First-principles data

Task: estimate the r2SCAN ΔSCF on r2SCAN+rVV10 geometries result for a surface Hf atom (bonded to 6 O, and to N of the adsorbate; 1.8 Å below the adsorbate-free surface's top heavy atom; one of 2 alike) beside the adsorbed product of the step O-Hf(NMe2)3* + H2O → O-Hf(NMe2)2(OH)* + HNMe2 (earlier: Hf(NMe2)4 binds at O-H and loses NMe2 as HNMe2) on monoclinic HfO2(-111) hydroxylated to 2.3 bridged and 2.3 terminal OH groups/nm² (coverage 0.76 × 10¹⁴ cm⁻²) (remark: its lab check passed, but had no case like this; its calibration, in a metal, may not carry over; the product may have lower forms; less sure for a transition metal in a compound).
Answer: binding energy E_b of the hafnium 4f7/2 level with respect to the vacuum level of the surface without adsorbates (calibrated to one measured line) 21.34 eV